Simulation summary

Task: estimate the PET-OMat-S (machine-learned potential) result for AlNiP (P4/nmm).
Answer: E<sub>f</sub> -0.43 eV atom⁻¹

Q: What does rVV10 give for SrAu2CuGe (Imm2)?
A: The E<sub>f</sub> is -0.42 eV atom⁻¹.

Q: What does r2SCAN give for In<sub>4</sub>P<sub>4</sub>SZn (R3m)?
A: The E<sub>f</sub> is -0.46 eV atom⁻¹.

Task: estimate the HSE06 result for BiIO<sub>6</sub>Rb<sub>2</sub> (Fm-3m) (remark: doubtful: two programs disagree under PBEsol).
Answer: E<sub>f</sub> -1.03 eV atom⁻¹